Simulation summary

aqueous [Ag(C2H4NO2)2]⁻, linear, singlet, ligand bound by 2 amine N; ligand, in any protonation state: glycinate by B3LYP-D4/C-PCM with 12 explicit outer waters => average Ag–N(amine) bond length 2.156 Å, count of donated hydrogen bonds to outer-sphere water 2, number of hydrogen bonds accepted from outer-sphere water molecules 10